Calculated properties

According to PBEsol, the (31-42) twin boundary in hcp Zr (remark: the same calculation in r2SCAN missed its lab check; may depend on the cell's size; the boundary is a wide layer) has a GBE (grain boundary energy) of 0.601 J/m^2.
According to r²SCAN, the Σ65 (810)[001] symmetric tilt grain boundary in fcc Al (remark: this method missed its lab check) has a grain boundary energy (γ_gb) of 0.589 J/m^2 and an areal excess volume of 0.30 Å.
According to RPBE, the (41-53) twin boundary in WC-type MoP (remark: not checked against measurements) has a GBE (grain boundary energy) of 1.741 J/m^2.
At the RPBE level, Hf (hcp) bicrystal with a (10-11) symmetric tilt boundary, rotation axis [1-210] (remark: the same calculation in r2SCAN missed its lab check; sensitive to the k-points) shows a GBE (grain boundary energy) of 0.169 J/m^2.
According to HSE06, the Σ3 (771)/(113)[1-10] asymmetric tilt grain boundary in diamond-cubic Si (remark: not checked against measurements) has a GBE (grain boundary energy) of 0.404 J/m^2.
At the r²SCAN level, the (30-34)[1-210] symmetric tilt grain boundary in hcp Re (remark: this method missed its lab check; may depend on the cell's size) shows a grain boundary energy (γ_gb) of 1.47 J/m^2 and an areal excess volume of 0.07 Å.
At the r²SCAN level, the Σ25 (710)[001] symmetric tilt grain boundary in fcc Ir (remark: this method missed its lab check) shows a grain boundary energy (γ_gb) of 1.893 J/m^2 and an areal excess volume of 0.34 Å.
At the PBEsol level, the (011)-oriented twin boundary within monoclinic ZrO2 (remark: not checked against measurements; may depend on the cell's size) shows a GBE (grain boundary energy) of 0.574 J/m^2.